Computed values

Task: estimate the GGA-PBEsol result for C3Hf2NNb2 (#47).
Answer: enthalpy of formation -1.0 eV atom⁻¹

Task: estimate the SevenNet-0 (machine-learned potential) result for F6NO2Pt (#65) (remark: doubtful: it includes the strain energy of another functional's geometry).
Answer: enthalpy of formation -0.9 eV atom⁻¹